First-principles data

With HSE06 at r2SCAN's lattice, we obtain for a chlorine-for-oxygen substitution (Cl<sub>O</sub>) in monoclinic ZrO<sub>2</sub> (charge +1, at a 3-fold site of O, C1 symmetry, atom: the defect's Cl, with 3 Zr and 9 O as neighbours) a highest local vibrational mode (LVM) frequency with only this atom allowed to move of 439 1/cm.

With r2SCAN, we obtain for Mg on Si's site next to interstitial O in 4H-SiC in P63mc (4H polytype, charge -1, Cs symmetry, atom: the defect's O, with 1 C, 1 Si and 1 Mg as neighbours) a highest local vibrational mode (LVM) frequency with only this atom allowed to move of 994 1/cm, a second-highest vibrational wavenumber from the single-atom partial Hessian (all other atoms frozen) of 640 1/cm and a ν̃_E (softest axis, all other atoms fixed) of 278 1/cm.

With r2SCAN, we obtain for a silicon-for-hafnium substitution neighboring a silicon-for-hafnium substitution (Si<sub>Hf</sub>–Si<sub>Hf</sub>) in ZrHfO<sub>4</sub> in #7 (polar orthorhombic phase, Hf and Zr in alternate (001) planes, charge 0, C1 symmetry, atom: the defect's Si with the shorter distance to its nearest O, with 5 O as neighbours) a highest local vibrational mode (LVM) frequency with only this atom allowed to move of 565 1/cm, a second-highest vibrational wavenumber from the single-atom partial Hessian (all other atoms frozen) of 520 1/cm and a ν̃_E (softest axis, all other atoms fixed) of 385 1/cm.

With r2SCAN, we obtain for an oxygen-for-arsenic substitution (O<sub>As</sub>) in GaAs (charge +1, C3v symmetry, atom: the defect's O, with 3 Ga as neighbours) a highest local vibrational mode (LVM) frequency with only this atom allowed to move of 381 1/cm, a second-highest vibrational wavenumber from the single-atom partial Hessian (all other atoms frozen) of 380 1/cm and a ν̃_E (softest axis, all other atoms fixed) of 251 1/cm.

Calculations on a phosphorus-for-aluminum substitution (P<sub>Al</sub>) in corundum (Al<sub>2</sub>O<sub>3</sub>) (charge -2, C3 symmetry, atom: the defect's P, with 3 O as neighbours) with RPBE at r2SCAN's lattice yield a highest local vibrational mode (LVM) frequency with only this atom allowed to move of 378 1/cm.

Calculations on Al on Si's site next to a vacancy of N in Si2N2O in Cmc21 (charge 0, C1 symmetry, atom: the defect's Al, with 1 O and 2 N as neighbours) with PBEsol at r2SCAN's lattice yield a highest local vibrational mode (LVM) frequency with only this atom allowed to move of 624 1/cm.

With r2SCAN, we obtain for N on O's site next to Si on Y's site in cubic Y2O3 in Ia-3 (charge +3, C1 symmetry, atom: the defect's N, with 1 O, 1 Si and 1 Y as neighbours) a highest local vibrational mode (LVM) frequency with only this atom allowed to move of 748 1/cm, a second-highest vibrational wavenumber from the single-atom partial Hessian (all other atoms frozen) of 653 1/cm and a ν̃_E (softest axis, all other atoms fixed) of 319 1/cm.

With r2SCAN, we obtain for the fluorine interstitial neighboring the oxygen interstitial (F<sub>i</sub>–O<sub>i</sub>) in Ge (at the measured lattice, charge -1, Cs symmetry, atom: the defect's O, with 2 Ge as neighbours) (remark: the cell may be too small) a highest local vibrational mode (LVM) frequency with only this atom allowed to move of 780 1/cm, a second-highest vibrational wavenumber from the single-atom partial Hessian (all other atoms frozen) of 416 1/cm and a ν̃_E (softest axis, all other atoms fixed) of 122 1/cm.

With PBEsol at r2SCAN's lattice, we obtain for Si on Hf's site next to a vacancy of O in HfO2 in Pca21 (charge +1, at a 4-fold site of O, C1 symmetry, atom: the defect's Si, with 6 O as neighbours) a highest local vibrational mode (LVM) frequency with only this atom allowed to move of 499 1/cm.

Calculations on P on Ga's site in zinc-blende GaP in F-43m (charge 0, C3v symmetry, atom: the defect's P, with 3 P as neighbours) with r2SCAN yield a highest local vibrational mode (LVM) frequency with only this atom allowed to move of 353 1/cm, a second-highest vibrational wavenumber from the single-atom partial Hessian (all other atoms frozen) of 353 1/cm and a ν̃_E (softest axis, all other atoms fixed) of 212 1/cm.

Calculations on a phosphorus-for-sulfur substitution (P<sub>S</sub>) in zinc blende ZnS (charge -1, Td symmetry, atom: the defect's P, with 4 Zn as neighbours) with r2SCAN yield a highest local vibrational mode (LVM) frequency with only this atom allowed to move of 353 1/cm, a second-highest vibrational wavenumber from the single-atom partial Hessian (all other atoms frozen) of 353 1/cm and a ν̃_E (softest axis, all other atoms fixed) of 353 1/cm.

Calculations on a beryllium-for-gallium substitution neighboring a sulfur-for-oxygen substitution (Be<sub>Ga</sub>–S<sub>O</sub>) in monoclinic Ga<sub>2</sub>O<sub>3</sub> (charge +1, at a 4-fold site of Ga and a 3-fold site of O, C1 symmetry, atom: the defect's S, with 1 O, 1 Be and 2 Ga as neighbours) with r2SCAN yield a highest local vibrational mode (LVM) frequency with only this atom allowed to move of 437 1/cm, a second-highest vibrational wavenumber from the single-atom partial Hessian (all other atoms frozen) of 376 1/cm and a ν̃_E (softest axis, all other atoms fixed) of 299 1/cm.

With r2SCAN, we obtain for a beryllium-for-gallium substitution neighboring a beryllium-for-gallium substitution (Be<sub>Ga</sub>–Be<sub>Ga</sub>) in GaN (charge -1, Cs symmetry, atom: the defect's Be with the shorter distance to its nearest N, with 3 N as neighbours) a highest local vibrational mode (LVM) frequency with only this atom allowed to move of 667 1/cm, a second-highest vibrational wavenumber from the single-atom partial Hessian (all other atoms frozen) of 645 1/cm and a ν̃_E (softest axis, all other atoms fixed) of 450 1/cm.

Calculations on a carbon-for-nitrogen substitution neighboring a nitrogen vacancy (C<sub>N</sub>–V<sub>N</sub>) in cubic BN in #216 (charge +2, Cs symmetry, atom: the defect's C, with 4 B as neighbours) with r2SCAN yield a highest local vibrational mode (LVM) frequency with only this atom allowed to move of 1106 1/cm, a second-highest vibrational wavenumber from the single-atom partial Hessian (all other atoms frozen) of 1023 1/cm and a ν̃_E (softest axis, all other atoms fixed) of 785 1/cm.

With r2SCAN, we obtain for a phosphorus-for-tellurium substitution neighboring the hydrogen interstitial (P<sub>Te</sub>–H<sub>i</sub>) in CdTe (charge 0, C3v symmetry, atom: the defect's P, with 1 H and 3 Cd as neighbours) (remark: the structure may be metastable in r2SCAN) a highest local vibrational mode (LVM) frequency with only this atom allowed to move of 433 1/cm, a second-highest vibrational wavenumber from the single-atom partial Hessian (all other atoms frozen) of 292 1/cm and a ν̃_E (softest axis, all other atoms fixed) of 291 1/cm.

Calculations on a gallium-for-magnesium substitution neighboring a nitrogen-for-oxygen substitution (Ga<sub>Mg</sub>–N<sub>O</sub>) in MgO (charge 0, C4v symmetry, atom: the defect's N, with 1 Ga and 5 Mg as neighbours) with r2SCAN yield a highest local vibrational mode (LVM) frequency with only this atom allowed to move of 660 1/cm, a second-highest vibrational wavenumber from the single-atom partial Hessian (all other atoms frozen) of 583 1/cm and a ν̃_E (softest axis, all other atoms fixed) of 582 1/cm.

Calculations on Be on Ga's site next to Te on Sb's site in zinc-blende GaSb in F-43m (charge 0, C3v symmetry, atom: the defect's Be, with 3 Sb and 1 Te as neighbours) with r2SCAN yield a highest local vibrational mode (LVM) frequency with only this atom allowed to move of 436 1/cm, a second-highest vibrational wavenumber from the single-atom partial Hessian (all other atoms frozen) of 435 1/cm and a ν̃_E (softest axis, all other atoms fixed) of 354 1/cm.

Calculations on a boron-for-aluminum substitution neighboring a native nitrogen interstitial (B<sub>Al</sub>–N<sub>i</sub>) in AlN (charge +2, Cs symmetry, atom: the defect's N, with 2 N and 1 B as neighbours) with r2SCAN yield a highest local vibrational mode (LVM) frequency with only this atom allowed to move of 1090 1/cm, a second-highest vibrational wavenumber from the single-atom partial Hessian (all other atoms frozen) of 726 1/cm and a ν̃_E (softest axis, all other atoms fixed) of 374 1/cm.

With r2SCAN, we obtain for a nitrogen-for-oxygen substitution neighboring a zinc-for-indium substitution (N<sub>O</sub>–Zn<sub>In</sub>) in bixbyite In<sub>2</sub>O<sub>3</sub> in #206 (charge +4, C1 symmetry, atom: the defect's N, with 2 O and 1 Zn as neighbours) (remark: the defect has a further local mode, which wasn't calculated) a highest local vibrational mode (LVM) frequency with only this atom allowed to move of 1057 1/cm, a second-highest vibrational wavenumber from the single-atom partial Hessian (all other atoms frozen) of 1041 1/cm and a ν̃_E (softest axis, all other atoms fixed) of 216 1/cm.

With r2SCAN, we obtain for antisite silicon on the hafnium sublattice neighboring an yttrium-for-hafnium substitution (Si<sub>Hf</sub>–Y<sub>Hf</sub>) in hafnon (HfSiO<sub>4</sub>) (charge -1, Cs symmetry, atom: the defect's Si, with 5 O and 1 Si as neighbours) a highest local vibrational mode (LVM) frequency with only this atom allowed to move of 499 1/cm, a second-highest vibrational wavenumber from the single-atom partial Hessian (all other atoms frozen) of 487 1/cm and a ν̃_E (softest axis, all other atoms fixed) of 368 1/cm.

Calculations on B on C's site next to N on C's site in C in Fd-3m (charge -1, Cs symmetry, atom: the defect's B, with 1 N and 3 C as neighbours) with HSE06 at r2SCAN's lattice yield a highest local vibrational mode (LVM) frequency with only this atom allowed to move of 1033 1/cm.

Calculations on a substitutional boron dopant neighboring the chromium interstitial (B<sub>Si</sub>–Cr<sub>i</sub>) in Si (charge +1, Cs but nearly C3v symmetry, atom: the defect's B, with 4 Si and 1 Cr as neighbours) with r2SCAN (remark: a nearby empty level may soften the modes too much) yield a highest local vibrational mode (LVM) frequency with only this atom allowed to move of 619 1/cm, a second-highest vibrational wavenumber from the single-atom partial Hessian (all other atoms frozen) of 472 1/cm and a ν̃_E (softest axis, all other atoms fixed) of 446 1/cm.

With r2SCAN, we obtain for an oxygen-for-arsenic substitution neighboring an aluminum vacancy (O<sub>As</sub>–V<sub>Al</sub>) in AlAs (charge 0, C3v symmetry, atom: the defect's O, with 3 Al as neighbours) (remark: the ground state's spin is unsure) a highest local vibrational mode (LVM) frequency with only this atom allowed to move of 429 1/cm, a second-highest vibrational wavenumber from the single-atom partial Hessian (all other atoms frozen) of 429 1/cm and a ν̃_E (softest axis, all other atoms fixed) of 317 1/cm.

With r2SCAN, we obtain for an aluminum-for-scandium substitution neighboring a zirconium-for-scandium substitution (Al<sub>Sc</sub>–Zr<sub>Sc</sub>) in cubic Sc<sub>2</sub>O<sub>3</sub> in #206 (charge 0, C1 symmetry, atom: the defect's Al, with 6 O as neighbours) a highest local vibrational mode (LVM) frequency with only this atom allowed to move of 423 1/cm, a second-highest vibrational wavenumber from the single-atom partial Hessian (all other atoms frozen) of 369 1/cm and a ν̃_E (softest axis, all other atoms fixed) of 335 1/cm.